Computed values

r2SCAN-D4//ωB97X-D3(BJ) gives the reactant complex of the gas-phase ligand exchange NbF5 + AlH(CH3)2 → NbHF4 + Al(CH3)2F (singlet) (remark: not checked against measurements) an enthalpy at 298 K with respect to the infinitely separated reactants of -100.8 kJ mol⁻¹.

harmonic transition-state theory on r2SCAN+rVV10//rev-vdW-DF2 predicts that the reaction NH2* + O* → NH* + OH* on Si-terminated NbSi2(10-12) (remark: the same calculation in rev-vdW-DF2 missed its lab check on barriers; the surface itself rearranges; the barrier may be too low, as DFT didn't follow the whole path) has a log10(kf/s⁻¹) at 200 °C, per site at unit coverages of -0.3, a log10(kf/s⁻¹) at 300 °C, per site at unit coverages of 2.0, a log10(kf/s⁻¹) at 400 °C, per site at unit coverages of 3.6 and a base-10 logarithm of the per-site reverse rate constant in s⁻¹ at 300 °C and unit coverages of 5.7.

ωB97M-V/SMD//B3LYP-D4 predicts that the first transition state in the aqueous cleavage of the Si-Ge bond of Si(OSiH3)2(GeH3)-GeH3 (a cluster model of SiGe under its native oxide) by water (3 further explicit waters, in pure water, direct path with no adduct; at this point: Si-O forms, Si-Ge breaks and H transfer) has a Wiberg bond order (WBO) of the silicon–germanium bond to the leaving group of 0.10, a q_IAO(central Si) of 1.49 e, an IAO partial charge of the leaving germanium atom of -0.38 e and a Wiberg bond index (WBI) for the incipient Si–O bond of 0.60.

rev-vdW-DF2 on r2SCAN+rVV10 geometries gives the reaction Si-N + NH3 → Si-NH2 + H-N of one molecule with one Si-N bond in amorphous Si4O5N2 (at one 1.71 Å bond picked as typical, with the attacked Si bonded to 1 O and 3 N, and the leaving N to 3 Si at angles of 113° and 119° to the bond) (remark: barely checked against measurements; a learned potential made the glass; other bonds change too; probably about 0.2 eV too low, to judge by coupled cluster on molecules; includes the molecule's move from another atom, where it may react more easily; the attacked bond doesn't fully break) an Ea (from the molecule's lowest state next to the bond) of 2.46 eV.

ωB97M-V//ωB97X-D3(BJ) predicts that gaseous Sn(SMe)4 (name: tetrakis(methanethiolato)tin) has an energy of the optimised cation relative to the vertically ionised molecule of -0.64 eV.

r2SCAN+rVV10 predicts that SiH4 on an a-Ta2O5 surface with an OH density of 4.7 nm⁻² (adsorbed without dissociation, 0.79/nm²) (remark: one small patch, and a learned potential made the glass; the surface is metastable, as it has a lower form) has a closest bonding distance of adsorbate H to surface Ta of 2.60 angstrom and a largest-magnitude change in Si-H bond length on adsorption (signed) of 0.013 angstrom.

B2GP-PLYP-D3(BJ)//ωB97X-D3(BJ) gives the gas-phase dissociative ionization e⁻ + Al(NH2)3 → Al(NH2)2⁺ + NH2 + 2 e⁻ (remark: not checked against measurements) a thermochemical threshold at 0 K of 11.16 eV.

transition-state theory on rev-vdW-DF2//r2SCAN+rVV10 (no better than guessing on published processes) predicts that the initial uptake of isopropoxodimethylaluminium after the inhibitor acetic acid (100 Pa; a full layer wherever it stays) on bare Ru(0001) as against amorphous Al2O3 with 7.2 × 10¹⁴ OH/cm² (partial pressure of the precursor: 10 Pa) (remark: this method missed its lab check on sticking probabilities; first steps on ideal surfaces, not a film's selectivity; one patch of a glass that a learned potential made; the limits are for a further step that takes 1 s or no time; the slab has a lower form; this approach missed its lab check on selectivity; uptake on Al2O3 may be too low; uptake on Ru(0001) may be too low) has a lower bound on the uptake rate on Ru(0001) relative to that on Al2O3 at 150 °C, as log10 of 5.3, a lower bound on the uptake rate on Ru(0001) relative to that on Al2O3 at 250 °C, as log10 of 4.9, a lower bound on the uptake rate on Ru(0001) relative to that on Al2O3 at 350 °C, as log10 of 3.8, an upper limit of the log10 uptake-rate ratio Ru(0001)/Al2O3 at 150 °C of 7.6, an upper limit of the log10 uptake-rate ratio Ru(0001)/Al2O3 at 250 °C of 6.8 and an upper limit of the log10 uptake-rate ratio Ru(0001)/Al2O3 at 350 °C of 5.4.

LDA on r2SCAN+rVV10 geometries predicts that a (001)-oriented SrRuO3/P4mm-BaTiO3/SrRuO3 heterostructure with RuO2-terminated electrodes under short-circuit boundary conditions (17 cation planes thick, ending in BaO, cubic perovskite SrRuO3 strained to fit the film, abrupt single-domain model, with Ca in place of all the outermost cations at its top interface, polarized away from the top interface) (remark: not checked against measurements; sensitive to spin; a band edge is near the Fermi level in r2SCAN+rVV10, so carriers may spill into the film) has an out-of-plane electric field E_film (negative if opposed to the polarization P) of -2.2 MV/cm.

ωB97M-V//ωB97X-D3(BJ) gives gaseous Se(NH2)2 (name: diamidoselenium) (remark: not checked against measurements; the ion is at best metastable) a vertical detachment energy of the anion of 1.43 eV.

rev-vdW-DF2 predicts that the fragmentation of adsorbed Co(PF3)3 into Co(PF3)2 and PF3 adspecies on Si-terminated CoSi2(111) (remark: this method missed its lab check; no saddle, as the path falls straight to the products) has a ΔE_max of the proposed path vs. adsorbed reactant of 0.26 eV.

DFT-r2SCAN predicts that hydrogen interstitial (H_i) in amorphous Ga-Zn oxide with Ga:Zn = 1:5 (150-atom cell, configuration 6, Fermi energy at the conduction band edge, ½H2 reference) (remark: a learned potential made the glass; not checked against measurements) has a defect formation energy at the lowest-energy site (q = -1, only the hydride counted for q = -1) of 0.86 eV.

RPBE + dilute-defect thermodynamics gives Nb_Al–Al_i complex in niobium trialuminide [I4/mmm, no. 139] (lowest-energy configuration found, D0_22 structure) (remark: not checked against measurements) an effective formation energy at 300 °C in the stoichiometric crystal of 5.87 eV, an effective defect formation energy E_f,eff from the local Arrhenius slope of concentration at 300 °C, off-stoichiometric with 0.2 at.% excess Al of 7.50 eV and an effective defect formation energy E_f,eff from the local Arrhenius slope of concentration at 300 °C, off-stoichiometric with 0.2 at.% excess Nb of 4.66 eV.

ωB97M-V//r2SCAN+rVV10 predicts that the reaction Hf* + 4 F* + 4 HBr(g) → Hf vacancy + HfBr4(g) + 4 HF(g) at a top Hf atom (originally bonded to 6 F) on amorphous HfF4 model (1.39 nm² supercell) (remark: r2SCAN+rVV10 missed its lab check on which materials etch; one site of one small amorphous model) has an overall reaction energy, normalized per atom removed of 3.82 eV.

rev-vdW-DF2 gives solid-phase Mn(C5H5)(CO)3 (molecular crystal, sp. gr. P21/c, Z(primitive) = 4) a mean bond length ⟨d(Mn–C)⟩ of 2.007 angstrom, a shortest O···H contact between neighbouring molecules of 2.35 angstrom, a shortest C···H contact between neighbouring molecules of 2.79 angstrom, a shortest O···C contact between neighbouring molecules of 3.19 angstrom and a shortest Mn···C contact between neighbouring molecules of 4.20 angstrom.

DFT-PBEsol predicts that diffusion of the Al vacancy along the Σ5 (310)[001] symmetric tilt grain boundary in CsCl-type RhAl (remark: not checked against measurements) has a segregation energy of the defect from the RhAl lattice interior (negative = trapped at the boundary) of -0.24 eV.

r2SCAN + a Boltzmann size-effect model gives BiLi [P4/mmm, no. 123] ((100)-oriented single crystal, current in the (100) plane at 90° to [010], completely diffuse boundary scattering at the surfaces) (remark: not checked against measurements; its bulk resistivity comes from a calculation that missed its lab check) a resistivity of a 5 nm wide square wire at 295 K of 51.6 μΩ cm, a resistivity of a 10 nm wide square wire at 295 K of 36.4 μΩ cm and a resistivity of a 20 nm wide square wire at 295 K of 28.9 μΩ cm.

DFT-PBEsol gives the band of the twist of SiH2 bonded to Cl and Sn (one mode per cell) at the reacting site after the step SiH2Cl2(g) → SiH2Cl* + Cl* (at the two atoms of one dimer (bare Si and bare Sn)) on Si(001)-(2×1) surface terminated with hydrogen except at the reaction site (2.4 nm² surface cell) (remark: the product may have lower forms) a harmonic vibrational frequency of 650 cm-1.

r2SCAN-D4//PBE0-D3(BJ) predicts that the gas-phase reaction SeH(NiPr2) → SeH + NiPr2 (remark: not checked against measurements) has a BDE at 298 K of 169.9 kJ mol⁻¹.

ωB97M-V//ωB97X-D3(BJ) predicts that the gas-phase dissociative electron attachment e⁻ + SiH2F(NsBu2) → SiHF(NsBu2)⁻ + H (remark: not checked against measurements) has a thermochemical threshold at 0 K of 2.51 eV.

rev-vdW-DF2 predicts that CHC(ads) on Mo(111) has a shortest interfacial C–Mo bond, adsorbate C to surface Mo of 2.15 angstrom, an internal C-C bond length of the adsorbate of 1.45 angstrom and a r(C–H) within the adsorbate of 1.14 angstrom.

r2SCAN+rVV10 predicts that a freestanding (110)-oriented nonpolar Pbcn HfO2 thin film with a thickness of 4 cation layers (planes indexed using lattice constants 4.9, 5.7, 5.2 Å, after adsorption of 2 H2O on each face of the 39 Å² cell) (remark: not checked against measurements) has a bond length averaged over cation layer 1 as counted from each of the two surfaces of 2.078 angstrom and a bond length averaged over cation layer 2 as counted from each of the two surfaces of 2.081 angstrom.

r2SCAN ΔSCF on HSE06 geometries predicts that an O atom (bonded to 2 Si at 1.61 to 1.62 Å with an angle of 153°; 2.5 Å from the defect's centre; 4.9 Å into the amorphous SiO2 from the interface) at an O vacancy (charge 0; 5.5 Å into the amorphous SiO2 from the interface) in a stack of SiO2 on Si(110) (remark: atoms' shifts narrowly missed their lab check; one small model of the interface) has an O 1s CLS vs. mean BE inside defect-free a-SiO2 of -0.10 eV.

rev-vdW-DF2 predicts that the reaction CH3C* → CH2C* + H* on Ni/Si-terminated NiSi(111) (remark: this method missed its lab check) has an ETS − EIS, with the adsorbed reactant as initial state of 0.89 eV.